Simulation summary

DFT-HSE06 gives TiO2 in C2/m, monoclinic a Ti-site bond length averaged over the 6 nearest neighbours of 1.949 Å.
DFT-r2SCAN predicts that GeTi3O8 in P2/m, monoclinic has a Ti-site bond length averaged over the 6 nearest neighbours of 1.958 Å.